Calculated properties

LiBiSi2O6 (C2/c, monoclinic)
functional: r2SCAN meta-GGA
calculated E_g: 4.27 eV

YbB4 (P4/mbm, tetragonal)
functional: r2SCAN+rVV10
K_0: 166 GPa

Sc2HfS4 (Cmmm, orthorhombic)
functional: r2SCAN meta-GGA
K_0: 79 GPa

Ti8CN2 (C2/m), dilute Hf solute
functional: r2SCAN meta-GGA
enthalpy of solution of Hf substituting for Ti: -0.13 eV
enthalpy of solution of Hf substituting for Ti at the solubility limit: -0.06 eV
ΔV per Hf-for-Ti substitution: 4.0 Å3

(110) B2 RuGa surface (Pm-3m, cubic)
functional: r2SCAN meta-GGA
surface energy per unit area: 1.89 J/m²

Li6AuSn (R-3m)
functional: r2SCAN+rVV10
V/N: 16.4 Å3/atom

Sm2O2Te (I4/mmm, tetragonal)
functional: HSE06+D3
crystal density: 7.85 g/cc
energy above the lowest-energy combination of other phases: -177 meV per atom

NiOsSb6 (C2/m), (10-1) surface, no spin
functional: DFT (PBEsol)
E_vac − E_F: 4.37 eV

Ca2SnO4 (Pbam, orthorhombic), Mg(i) defect
functional: r2SCAN meta-GGA
remark: with the framework broken
binding energy of a single interstitial Mg atom: -0.98 eV

(121) PtS surface (P42/m, tetragonal)
functional: the study of adsorption in HSE06 (starting from r2SCAN+rVV10's structures)
HSE06-calculated oxygen adsorption energy ΔE_O: 1.63 eV
HSE06 adsorption energy of CO: -1.81 eV
ΔE_ads(O) − ΔE_ads(CO) (HSE06): 3.44 eV

TaNi7 (P-6m2, hexagonal)
functional: r2SCAN meta-GGA
maximum on-site magnetic moment: 0.66 Bohr magnetons
magnetization: 0.00 T
absolute DOS spin polarization at E_F: 0.00 %
lowest energy among non-FM spin configurations, referenced to FM: -5 meV per magnetic atom

La2Pd2O7 (Fd-3m, cubic)
functional: r2SCAN+rVV10
shear modulus: 77 GPa
modulus of elasticity: 203 GPa

Cu2CdGeTe2S2 (C2), (100) surface
functional: r2SCAN meta-GGA
remark: may be polar
surface energy per unit area: 0.72 J/m²

CdAlSbSe (R3m, rhombohedral)
functional: r2SCAN+rVV10
crystal density: 4.93 g/cc
energy above the lowest-energy combination of other phases: -15 meV per atom
cohesive energy per atom: 3.16 eV per atom

Y7Cu3Te12 (P1)
functional: HSE06 hybrid DFT
calculated min. direct gap: 1.79 eV
calculated electronic band gap E_g with SOC included: 0.73 eV

GdClF2 (Cmcm, orthorhombic)
functional: r2SCAN meta-GGA
remark: the magnetic order is undecided
maximum on-site magnetic moment: 6.89 Bohr magnetons
magnetization: 1.24 T
lowest energy among non-FM spin configurations, referenced to FM: 0.0 meV per magnetic atom